Computed values

## wurtzite GaN [P63mc], Ca on Ga's site next to interstitial Be, charge +1, C1 but nearly Cs symmetry, local vibrational mode: the 3rd highest of 9 found about its light atoms, mostly of atoms other than the defect's Be
r²SCAN results
remark: further local modes may be missing; may lie within the host's longitudinal optical band
share of the mode's kinetic energy (on an N 1.67 Å from the defect's Be): 0.21
share of the mode's kinetic energy (on an N 1.68 Å from the defect's Be): 0.19
share of the mode's kinetic energy (on an N 1.59 Å from the defect's Be): 0.14
share of the mode's kinetic energy (on a nearby N): 0.07
share of the mode's kinetic energy (on the defect's Be): 0.02

## diamond-cubic Ge [Fd-3m], interstitial F next to interstitial O, at the measured lattice, charge -1, Cs symmetry, local vibrational mode: the 2nd highest of 2
r²SCAN results
remark: the cell may be too small
share of the mode's kinetic energy (on the defect's O): 0.69
share of the mode's kinetic energy (on a Ge 1.78 Å from the defect's O, the higher in share of 2 such): 0.15
share of the mode's kinetic energy (on a Ge 1.78 Å from the defect's O, the lower in share of 2 such): 0.14
angle of the motion from a ⟨111⟩ direction (for the defect's O): 16 degrees

## ZB InP, complex of a substitutional Be impurity at the In site and P on the In site, charge +1, Cs symmetry, local vibrational mode: the 5th highest of 14 found about its light atoms
r²SCAN results
remark: further local modes may be missing; the cell may be too small
share of the mode's kinetic energy (on the defect's P): 0.58
share of the mode's kinetic energy (on a P 2.29 Å from the defect's P): 0.12
share of the mode's kinetic energy (on a P 2.27 Å from the defect's P, the higher in share of 2 such): 0.07
share of the mode's kinetic energy (on a P 2.27 Å from the defect's P, the lower in share of 2 such): 0.07
share of the mode's kinetic energy (on a P 2.28 Å from the defect's P): 0.06
angle of the motion from a ⟨111⟩ direction (for the defect's P): 3 degrees

## baddeleyite (ZrO2), complex of a substitutional Si impurity at the Zr site and a substitutional Si impurity at the Zr site, charge 0, C1 symmetry, local vibrational mode: the 3rd highest of 3
r²SCAN results
share of the mode's kinetic energy (on an O 1.67 Å from the defect's Si): 0.44
share of the mode's kinetic energy (on an O 1.65 Å from the defect's Si, the higher in share of 2 such): 0.29
share of the mode's kinetic energy (on the defect's Si with the shorter distance to its nearest O): 0.12
share of the mode's kinetic energy (on an O 1.65 Å from the defect's Si, the lower in share of 2 such): 0.05
share of the mode's kinetic energy (on an O 1.76 Å from the defect's Si): 0.03

## 4H-SiC, complex of C on the Si site and a substitutional vanadium impurity at the Si site, 4H polytype, charge 0, C1 symmetry, local vibrational mode: the 4th highest of 6, mostly of atoms other than the defect's C, in a phonon gap
r²SCAN results
share of the mode's kinetic energy (on a nearby V): 0.04
share of the mode's kinetic energy (on a C 1.68 Å from the defect's C): 0.02

## bixbyite Y2O3, complex of a substitutional Hf impurity at the Y site and a substitutional Si impurity at the Y site, charge -2, C1 symmetry, local vibrational mode: the only one found about its light atoms, mainly a stretch of O-Si
r²SCAN results
share of the mode's kinetic energy (on an O 1.76 Å from the defect's Si): 0.58
share of the mode's kinetic energy (on the defect's Si): 0.18

## alpha-quartz GeO2 [P3121], Si on Ge's site next to Si on Ge's site, charge 0, C1 symmetry, local vibrational mode: the 15th highest of 16, in a phonon gap
r²SCAN results
share of the mode's kinetic energy (on an O 1.62 Å from the defect's Si, the highest in share of 3 such): 0.20
share of the mode's kinetic energy (on an O 1.63 Å from the defect's Si, the highest in share of 3 such): 0.12
share of the mode's kinetic energy (on an O 1.62 Å from the defect's Si, the 2nd highest in share of 3 such): 0.10
share of the mode's kinetic energy (on an O 1.63 Å from the defect's Si, the 2nd highest in share of 3 such): 0.09
share of the mode's kinetic energy (on one of the defect's two Si): 0.09
share of the mode's kinetic energy (on the other of the defect's two Si): 0.06

## monoclinic HfO2, complex of a substitutional La impurity at the Hf site and an interstitial H atom, charge -2, C1 symmetry, local vibrational mode: the highest of 3
r²SCAN results
share of the mode's kinetic energy (on the defect's H): 0.97